Compound; System; Functional; Remark; Arrhenius activation energy of the reaction from the adsorbed state (250 °C) [eV]; Log10 of the rate constant of the reaction from the adsorbed state in s⁻¹ (250 °C); Log10 of the forward rate per site in s⁻¹, ignoring the reverse reaction (250 °C)
OH-terminated amorphous HfO2 (6.7 OH nm⁻²); "reaction Hf(NMe2)4 → HfC8H24N4(H)* (in which the surface's O-H bond parts, with what it took from the surface in brackets; Hf(NMe2)4 = tetrakis(dimethylamido)hafnium) at a full inhibitor layer of trichloro(propyl)silane (bound by Si(nPr)Cl3 + H* → SiC3H7Cl2* + HCl; 2.5 per nm²), 1.19 nm² surface unit cell, gas-phase pressure of 10 Pa"; transition-state theory on ωB97M-V//r²SCAN+rVV10; "not checked against measurements; one patch of a glass that a learned potential made; with estimated vibrations"; 0.56; 4.2; -2.2